MGGAC run on monoclinic MoW₈Nb₂ (C2/m, monoclinic), (100)-oriented surface, 15.6 Å thick finished: vacuum work function = 3.90 eV
DFT (r2SCAN) run on hexagonal ZnTi₆As₂ (P6̄2m, hexagonal), (101̄0)-oriented surface, 11.9 Å thick finished: vacuum work function = 3.82 eV